Simulation summary

HSEsol run on AgLi2IrH6 in P-3m1, +1% biaxial strain in the (0001) plane, other dimensions held finished: calculated Eg (direct) = 3.721 eV
r2SCAN+D3(BJ) run on Au2GeSe3 in Cmc21 finished: calculated Eg (direct) = 1.338 eV